DFT results

Formula; Space group; System; Method; Remark; Result
trigonal ordered PbSi0.5Ge0.5C; P3m1; -; r2SCAN+rVV10; doubtful: it includes the strain energy of another functional's geometry; mixing energy relative to Pb2SiGe3 and Pb2SiC3 in the P3m1 structure -79.50 meV/atom
orthorhombic ordered HfTa0.5Nb0.5Si; Immm; -; HISS; -; average volume per atom 17.6 Å^3/atom
trigonal Ca2 Ru1 Zn6; P-3m1; -; GGA-PBEsol; -; "lowest zone-centre optic mode frequency (negative when imaginary) 86.06 1/cm; e-ph resistivity at room temperature (I ∥ ab) 34.70 μΩ cm; ρ_c (phonon-limited, 300 K) 34.41 μΩ cm; electron-phonon coupling strength λ 0.400; electronic mean free path ℓ at room temperature 5.775 nm"
hexagonal K1 Mg1 Sb1; P6_3/mmc; -; GGA-PBEsol; -; theoretical band gap E_g 1.07 eV
L12 Pd3Sn; -; -; GGA-PBEsol; -; lowest zone-centre optic mode frequency (negative when imaginary) 111.2 1/cm
hexagonal Cu3 Ge2 Si1 Y3; P-62m; -; LDA; -; theoretical band gap E_g 0.00 eV
V5Ni; P2/m; +1.5% biaxial strain in the (001) plane, other dimensions held; MEAM (force field); -; "strain energy 7.227 meV/atom; avg. in-plane stress (+ = tension) 5.645 GPa"
LiMgPtSn; F-43m; -; r²SCAN; -; formation enthalpy -0.70 eV/atom
Ca3SbBr3; Pm-3m; -; PET-MAD-S 1.6 (machine-learned potential); -; formation enthalpy -2.04 eV/atom
rhombohedral ordered Rb0.5K0.5F; R-3m; -; GGA-PBEsol; -; formation enthalpy -2.69 eV/atom
tetragonal Cu2 Ge1 Mg1 Se4; I-42m; -; AM05; -; formation enthalpy -0.40 eV/atom
orthorhombic ordered BaPdTe0.25Se0.75; Imm2; -; SevenNet-0 (machine-learned potential); -; formation enthalpy -1.21 eV/atom
Sc3In2YN6; P-3m1; -; HSE; -; theoretical lowest direct band-gap energy E_dir 2.515 eV
Rb2BaThSe4; P2/m; -; HSE; -; theoretical lowest direct band-gap energy E_dir 2.769 eV
trigonal Cd3 Mg3 S2 Se4; P3m1; -; GGA-PBEsol; -; lowest zone-centre optic mode frequency (negative when imaginary) 23.62 1/cm
monoclinic Ge1 O5 Si1 Zn1; C2/c; -; r²SCAN; -; conduction-band effective mass 0.36 m0